Ag₇Au (C2/m) / GFN1-xTB (tight binding) / lowest optical phonon frequency at Γ (imaginary shown as negative) 45.53 1/cm
Ti3TaCo4 (R-3m) / EAM (force field) / lowest optical phonon frequency at Γ (imaginary shown as negative) 90.92 1/cm
NbTaGe (I4/mmm) / HSE12s / lowest optical phonon frequency at Γ (imaginary shown as negative) 95.32 1/cm
NaHSe (P2₁/m) / PBE0 / lowest optical phonon frequency at Γ (imaginary shown as negative) 52.76 1/cm
Ag₃LaZr₂ (P4/mmm) / BEEF-vdW / lowest optical phonon frequency at Γ (imaginary shown as negative) 63.05 1/cm
TaMoSi (Pnma) / PET-OMat-S (machine-learned potential) / lowest optical phonon frequency at Γ (imaginary shown as negative) 46.47 1/cm
CO2 (P42/mnm) / HSE06+D3 / lowest optical phonon frequency at Γ (imaginary shown as negative) 88.46 1/cm
C₂H₄N₄ (P2₁/c), under an applied pressure of 1 GPa / rVV10 / lowest optical phonon frequency at Γ (imaginary shown as negative) 40.46 1/cm
NbCo₃ (R-3m) / MACE-MPA-0 (machine-learned potential) / lowest optical phonon frequency at Γ (imaginary shown as negative) 96.56 1/cm
Ca₃AsBrCl₂ (P4/mmm) / BEEF-vdW / lowest optical phonon frequency at Γ (imaginary shown as negative) 39.19 1/cm
Sr₂Ni₃ (P-3m1) / DFT-r2SCAN / lowest optical phonon frequency at Γ (imaginary shown as negative) 48.07 1/cm
Pb2ZrSnO6 (P4mm) / MACE-MPA-0 (machine-learned potential) / lowest optical phonon frequency at Γ (imaginary shown as negative) -54.22 1/cm
PrAg₃Sb₂ (P-3m1) / SevenNet-0 (machine-learned potential) / lowest optical phonon frequency at Γ (imaginary shown as negative) 50.99 1/cm
Ga₂AlN₂As (P3m1) / PET-MAD-S 1.6 (machine-learned potential) / lowest optical phonon frequency at Γ (imaginary shown as negative) 88.29 1/cm
NbRu5RhAl5 (I-4m2) / SevenNet-l3i5 (machine-learned potential) / lowest optical phonon frequency at Γ (imaginary shown as negative) 87.63 1/cm
Sr₂NiSO₆ (I4/m) / SevenNet-0+D3(BJ) (machine-learned potential) (remark: doubtful) / lowest optical phonon frequency at Γ (imaginary shown as negative) 126.0 1/cm
LaRuZn₄ (F-43m) / PET-OMAD-S (machine-learned potential) / lowest optical phonon frequency at Γ (imaginary shown as negative) 59.67 1/cm
Sc₃TaCo₄ (P4/mmm) / MACE-MPA-0 (machine-learned potential) / lowest optical phonon frequency at Γ (imaginary shown as negative) 59.16 1/cm
Cr₄Mg₂CAs (P-3m1) / PET-OMat-S (machine-learned potential) / lowest optical phonon frequency at Γ (imaginary shown as negative) 59.04 1/cm
InGaAl₅N₇ (R3m) / DFT-PBEsol / lowest optical phonon frequency at Γ (imaginary shown as negative) 60.98 1/cm / average ε∞ 5.278 / directionally averaged long-wavelength refractive index 2.297
TaV₃Ni₄ (Pmm2) / PET-OMat-S (machine-learned potential) / lowest optical phonon frequency at Γ (imaginary shown as negative) 103.8 1/cm
LiCl (P6₃mc) / DFT (LDA) / lowest optical phonon frequency at Γ (imaginary shown as negative) 70.17 1/cm / average ε∞ 2.632 / directionally averaged long-wavelength refractive index 1.622 / double refraction (ne − no) 0.012; vs measured: LiCl (Fm-3m): refractive index = 1.646 (extrapolated to infinite wavelength); LiCl (NaCl type, Fm-3m): electronic permittivity = 2.7 (infrared reflectivity oscillator fit)
MgCdZn4Te6 (P3m1) / PET-OMat-S+D3(BJ) (machine-learned potential) / lowest optical phonon frequency at Γ (imaginary shown as negative) 20.26 1/cm
Mn₄Pd₄Pt₅ (I4/m) / PET-OMat-S (machine-learned potential) / lowest optical phonon frequency at Γ (imaginary shown as negative) 62.84 1/cm